Simulation summary

ωB97M-V//ωB97X-D3(BJ) predicts that the gas-phase oxidative addition W(CO)5 + CH3OH → WH(CH3O)(CO)5 has a Eckart tunneling factor at the highest transition state (100 °C) of 2.8, a Eckart tunneling factor at the highest transition state (200 °C) of 1.8, a Eckart tunneling factor at the highest transition state (300 °C) of 1.5 and a Eckart tunneling factor at the highest transition state (400 °C) of 1.3.
ωB97M-V//ωB97X-D3(BJ) predicts that the gas-phase insertion SiHCl3 + SiH2 → SiH2ClSiHCl2 has a Eckart tunneling factor at the highest transition state (100 °C) of 1, a Eckart tunneling factor at the highest transition state (200 °C) of 1, a Eckart tunneling factor at the highest transition state (300 °C) of 1 and a Eckart tunneling factor at the highest transition state (400 °C) of 1.
ωB97M-V//ωB97X-D3(BJ) gives the gas-phase ligand exchange Ru(Me-amd)2(CO)2 + AlH3 → RuH(Me-amd)(CO)2 + AlH2(Me-amd) (Me-amd: N,N'-dimethylacetamidinate) a Eckart tunneling factor at the highest transition state (100 °C) of 1, a Eckart tunneling factor at the highest transition state (200 °C) of 1, a Eckart tunneling factor at the highest transition state (300 °C) of 1 and a Eckart tunneling factor at the highest transition state (400 °C) of 1.
ωB97M-V//ωB97X-D3(BJ) predicts that the gas-phase reaction Ru(chd)(CO)2 + Si(NH2)4 → RuH(NHSi(NH2)3)(chd)(CO)2 (second reactant: a molecular model of an amino group; surface modeled: silicon nitride; chd: 1,3-cyclohexadiene) has a Eckart tunneling factor at the highest transition state (100 °C) of 2.1, a Eckart tunneling factor at the highest transition state (200 °C) of 1.6, a Eckart tunneling factor at the highest transition state (300 °C) of 1.4 and a Eckart tunneling factor at the highest transition state (400 °C) of 1.2.
ωB97M-V//ωB97X-D3(BJ) gives the gas-phase proton-transfer reaction SiH3CH3 + HCl → SiH3Cl + CH4 a Eckart tunneling factor at the highest transition state (100 °C) of 1.3, a Eckart tunneling factor at the highest transition state (200 °C) of 1.2, a Eckart tunneling factor at the highest transition state (300 °C) of 1.1 and a Eckart tunneling factor at the highest transition state (400 °C) of 1.1.
ωB97M-V//ωB97X-D3(BJ) gives the gas-phase protolysis GaF3 + HCOOH → Ga(HCOO)F2 + HF a Eckart tunneling factor at the highest transition state (100 °C) of 1, a Eckart tunneling factor at the highest transition state (200 °C) of 1, a Eckart tunneling factor at the highest transition state (300 °C) of 1 and a Eckart tunneling factor at the highest transition state (400 °C) of 1.
ωB97M-V//ωB97X-D3(BJ) predicts that the abstraction SiH2Cl2(g) + H(g) → SiH2Cl(g) + HCl(g) has a Eckart tunneling factor at the highest transition state (100 °C) of 1, a Eckart tunneling factor at the highest transition state (200 °C) of 1, a Eckart tunneling factor at the highest transition state (300 °C) of 1 and a Eckart tunneling factor at the highest transition state (400 °C) of 1.
ωB97M-V//ωB97X-D3(BJ) gives the bimolecular gas-phase exchange Co(CH2CHCH2)(CO)3 + AlH3 → CoH(CO)3 + AlH2(CH2CHCH2) a Eckart tunneling factor at the highest transition state (100 °C) of 1, a Eckart tunneling factor at the highest transition state (200 °C) of 1, a Eckart tunneling factor at the highest transition state (300 °C) of 1 and a Eckart tunneling factor at the highest transition state (400 °C) of 1.
ωB97M-V//ωB97X-D3(BJ) (ωB97X-V for some structures) predicts that gas-phase protolytic ligand exchange between WCl6 and CH3CH(CH3)OH forming W(CH3CH(CH3)O)Cl5 and HCl has a Eckart tunneling factor at the highest transition state (100 °C) of 1.4, a Eckart tunneling factor at the highest transition state (200 °C) of 1.3, a Eckart tunneling factor at the highest transition state (300 °C) of 1.2 and a Eckart tunneling factor at the highest transition state (400 °C) of 1.1.
ωB97M-V//ωB97X-D3(BJ) predicts that the gas-phase protolysis Co(acac)2 + HCl → Co(acac)Cl + Hacac (Hacac: acetylacetone (enol), acac: acetylacetonate) has a Eckart tunneling factor at the highest transition state (100 °C) of 1, a Eckart tunneling factor at the highest transition state (200 °C) of 1, a Eckart tunneling factor at the highest transition state (300 °C) of 1 and a Eckart tunneling factor at the highest transition state (400 °C) of 1.
ωB97M-V//ωB97X-D3(BJ) predicts that the gas-phase reaction HfCpCl3 + SiH3NHSiH3 → Hf(N(SiH3)2)Cl3 + CpH (second reactant: a molecular model of an imide bridge; surface modeled: silicon nitride) (remark: another of the model's groups binds in the highest saddle, which may lie too low) has a Eckart tunneling factor at the highest transition state (100 °C) of 3.2, a Eckart tunneling factor at the highest transition state (200 °C) of 2, a Eckart tunneling factor at the highest transition state (300 °C) of 1.6 and a Eckart tunneling factor at the highest transition state (400 °C) of 1.4.
ωB97M-V//ωB97X-D3(BJ) gives the gas-phase reaction MoOCl4 + HOSiH2OSiH2OH → MoO(OSiH2OSiH2OH)Cl3 + HCl (path: proton relay through the neighboring OH; second reactant: a molecular model of a pair of neighbouring silanols; surface modeled: silica) a Eckart tunneling factor at the highest transition state (100 °C) of 1, a Eckart tunneling factor at the highest transition state (200 °C) of 1, a Eckart tunneling factor at the highest transition state (300 °C) of 1 and a Eckart tunneling factor at the highest transition state (400 °C) of 1.
ωB97M-V//ωB97X-D3(BJ) predicts that the bimolecular gas-phase exchange PtCl2(CO)2 + Zn(C2H5)2 → Pt(C2H5)Cl(CO)2 + Zn(C2H5)Cl has a Eckart tunneling factor at the highest transition state (100 °C) of 1, a Eckart tunneling factor at the highest transition state (200 °C) of 1, a Eckart tunneling factor at the highest transition state (300 °C) of 1 and a Eckart tunneling factor at the highest transition state (400 °C) of 1.
ωB97M-V//ωB97X-D3(BJ) predicts that the gas-phase reaction Si(CH3)3(OCH3) + SiF(OH)(OSiH3)2 → Si(CH3)3(OSiF(OSiH3)2) + CH3OH (second reactant: a molecular model of a silanol beside a fluoride; surface modeled: silica) has a Eckart tunneling factor at the highest transition state (100 °C) of 1, a Eckart tunneling factor at the highest transition state (200 °C) of 1, a Eckart tunneling factor at the highest transition state (300 °C) of 1 and a Eckart tunneling factor at the highest transition state (400 °C) of 1.
ωB97M-V//ωB97X-D3(BJ) predicts that the gas-phase ligand exchange Si(CH3)3(N(CH3)2) + Zn(C2H5)2 → Si(CH2CH3)(CH3)2(N(CH3)2) + Zn(C2H5)(CH3) has a Eckart tunneling factor at the highest transition state (100 °C) of 1, a Eckart tunneling factor at the highest transition state (200 °C) of 1, a Eckart tunneling factor at the highest transition state (300 °C) of 1 and a Eckart tunneling factor at the highest transition state (400 °C) of 1.
ωB97M-V//ωB97X-D3(BJ) predicts that the gas-phase reaction MoOF4 + SiH(NH2)3 → MoH(OSi(NH2)3)F4 (second reactant: a molecular model of a hydride on nitride; surface modeled: silicon nitride) (remark: another of the model's groups binds in the highest saddle, which may lie too low) has a Eckart tunneling factor at the highest transition state (100 °C) of 1, a Eckart tunneling factor at the highest transition state (200 °C) of 1, a Eckart tunneling factor at the highest transition state (300 °C) of 1 and a Eckart tunneling factor at the highest transition state (400 °C) of 1.
ωB97M-V//ωB97X-D3(BJ) gives the gas-phase addition WO2Cl2 + H2 → W(OH)2Cl2 a Eckart tunneling factor at the highest transition state (100 °C, singlet path) of 580, a Eckart tunneling factor at the highest transition state (200 °C, singlet path) of 14, a Eckart tunneling factor at the highest transition state (300 °C, singlet path) of 4.5 and a Eckart tunneling factor at the highest transition state (400 °C, singlet path) of 2.7.
ωB97M-V//ωB97X-D3(BJ) predicts that the formation of BBr2SiBrCl2 from BBr3 and SiCl2 via gas-phase insertion has a Eckart tunneling factor at the highest transition state (100 °C) of 1, a Eckart tunneling factor at the highest transition state (200 °C) of 1, a Eckart tunneling factor at the highest transition state (300 °C) of 1 and a Eckart tunneling factor at the highest transition state (400 °C) of 1.
ωB97M-V//ωB97X-D3(BJ) predicts that the gas-phase reaction Si(CH3)3(OCH3) + Si(OH)(CH3)(OSiH3)2 → Si(CH3)(OSiH3)2(OSi(CH3)3) + CH3OH (second reactant: a molecular model of a silanol beside a methyl; surface modeled: a low-k organosilicate) has a Eckart tunneling factor at the highest transition state (100 °C) of 1, a Eckart tunneling factor at the highest transition state (200 °C) of 1, a Eckart tunneling factor at the highest transition state (300 °C) of 1 and a Eckart tunneling factor at the highest transition state (400 °C) of 1.
ωB97M-V//ωB97X-D3(BJ) predicts that the gas-phase reaction Ru(C2H5)Cp(CO)2 + cyclo[OSiH2OSiH2OSiH2OSiH2] → Ru(OSiH2OSiH2OSiH2OSiH2CH2CH3)Cp(CO)2 (second reactant: a molecular model of a siloxane ring of four Si; surface modeled: silica) has a Eckart tunneling factor at the highest transition state (100 °C) of 1, a Eckart tunneling factor at the highest transition state (200 °C) of 1, a Eckart tunneling factor at the highest transition state (300 °C) of 1 and a Eckart tunneling factor at the highest transition state (400 °C) of 1.
ωB97M-V//ωB97X-D3(BJ) gives the gas-phase reaction MoCl5 + SiH(NH2)3 → MoHCl4 + SiCl(NH2)3 (second reactant: a molecular model of a hydride on nitride; surface modeled: silicon nitride) a Eckart tunneling factor at the highest transition state (100 °C) of 1, a Eckart tunneling factor at the highest transition state (200 °C) of 1, a Eckart tunneling factor at the highest transition state (300 °C) of 1 and a Eckart tunneling factor at the highest transition state (400 °C) of 1.
ωB97M-V//ωB97X-D3(BJ) predicts that the gas-phase proton-transfer reaction SiHCl3 + HCOOH → SiCl3OCHO + H2 has a Eckart tunneling factor at the highest transition state (100 °C) of 1.5, a Eckart tunneling factor at the highest transition state (200 °C) of 1.3, a Eckart tunneling factor at the highest transition state (300 °C) of 1.2 and a Eckart tunneling factor at the highest transition state (400 °C) of 1.1.
ωB97M-V//ωB97X-D3(BJ) gives the homogeneous gas reaction Zn(C2H5)2 + OH → Zn(C2H4)(C2H5) + H2O (abstraction route) a Eckart tunneling factor at the highest transition state (100 °C) of 1, a Eckart tunneling factor at the highest transition state (200 °C) of 1, a Eckart tunneling factor at the highest transition state (300 °C) of 1 and a Eckart tunneling factor at the highest transition state (400 °C) of 1.
ωB97M-V//ωB97X-D3(BJ) predicts that the gas-phase protolysis Ru(C2H5)Cp(CO)2 + H2O2 → Ru(OOH)Cp(CO)2 + C2H6 has a Eckart tunneling factor at the highest transition state (100 °C) of 2.1, a Eckart tunneling factor at the highest transition state (200 °C) of 1.6, a Eckart tunneling factor at the highest transition state (300 °C) of 1.3 and a Eckart tunneling factor at the highest transition state (400 °C) of 1.2.
ωB97M-V//ωB97X-D3(BJ) predicts that the gas-phase protolysis Ir(C2H4)2Cp + CH3OH → Ir(C2H4)2(CH3O) + CpH has a Eckart tunneling factor at the highest transition state (100 °C) of 1, a Eckart tunneling factor at the highest transition state (200 °C) of 1, a Eckart tunneling factor at the highest transition state (300 °C) of 1 and a Eckart tunneling factor at the highest transition state (400 °C) of 1.
ωB97M-V//ωB97X-D3(BJ) predicts that the gas-phase reaction CH3CH2OH + SiCl(OSiH3)3 → HCl + Si(OSiH3)3(OCH2CH3) (second reactant: a molecular model of a chloride; surface modeled: silica) has a Eckart tunneling factor at the highest transition state (100 °C) of 1, a Eckart tunneling factor at the highest transition state (200 °C) of 1, a Eckart tunneling factor at the highest transition state (300 °C) of 1 and a Eckart tunneling factor at the highest transition state (400 °C) of 1.
ωB97M-V//ωB97X-D3(BJ) gives the gas-phase proton-transfer reaction SiH2Cl2 + HN(CH3)2 → SiHCl2N(CH3)2 + H2 a Eckart tunneling factor at the highest transition state (100 °C) of 6.8, a Eckart tunneling factor at the highest transition state (200 °C) of 2.8, a Eckart tunneling factor at the highest transition state (300 °C) of 1.9 and a Eckart tunneling factor at the highest transition state (400 °C) of 1.6.
ωB97M-V//ωB97X-D3(BJ) gives gas-phase ligand exchange between AlH(CH3)2 and SiH3N(CH3)2 to form AlH(N(CH3)2)(CH3) and SiH3CH3 a Eckart tunneling factor at the highest transition state (100 °C) of 1.1, a Eckart tunneling factor at the highest transition state (200 °C) of 1, a Eckart tunneling factor at the highest transition state (300 °C) of 1 and a Eckart tunneling factor at the highest transition state (400 °C) of 1.
ωB97M-V//ωB97X-D3(BJ) gives the gas-phase reaction Si(CH3)3(N(CH3)2) + Si(OH)3(Si(OH)3) → Si(CH3)3(Si(OH)3) + Si(OH)3(N(CH3)2) (second reactant: a molecular model of an oxygen vacancy, which is an Si-Si bond; surface modeled: silica) a Eckart tunneling factor at the highest transition state (100 °C) of 1, a Eckart tunneling factor at the highest transition state (200 °C) of 1, a Eckart tunneling factor at the highest transition state (300 °C) of 1 and a Eckart tunneling factor at the highest transition state (400 °C) of 1.
ωB97M-V//ωB97X-D3(BJ) predicts that the gas-phase reaction Si(OCH3)3(CH2CH2CH3) + SiF(OSiH3)3 → SiF(OCH3)2(CH2CH2CH3) + Si(OCH3)(OSiH3)3 (second reactant: a molecular model of a fluoride; surface modeled: silica) has a Eckart tunneling factor at the highest transition state (100 °C) of 1, a Eckart tunneling factor at the highest transition state (200 °C) of 1, a Eckart tunneling factor at the highest transition state (300 °C) of 1 and a Eckart tunneling factor at the highest transition state (400 °C) of 1.
ωB97M-V//ωB97X-D3(BJ) gives the gas-phase reaction WCl5 + SiH(NH2)3 → WHCl4 + SiCl(NH2)3 (second reactant: a molecular model of a hydride on nitride; surface modeled: silicon nitride) (remark: another of the model's groups binds in the highest saddle, which may lie too low) a Eckart tunneling factor at the highest transition state (100 °C) of 1, a Eckart tunneling factor at the highest transition state (200 °C) of 1, a Eckart tunneling factor at the highest transition state (300 °C) of 1 and a Eckart tunneling factor at the highest transition state (400 °C) of 1.
ωB97M-V//ωB97X-D3(BJ) gives the gas-phase oxidative addition MoCp2 + NH3 → MoH(NH2)Cp2 a Eckart tunneling factor at the highest transition state (100 °C, singlet path) of 3.1, a Eckart tunneling factor at the highest transition state (200 °C, singlet path) of 1.9, a Eckart tunneling factor at the highest transition state (300 °C, singlet path) of 1.6 and a Eckart tunneling factor at the highest transition state (400 °C, singlet path) of 1.4.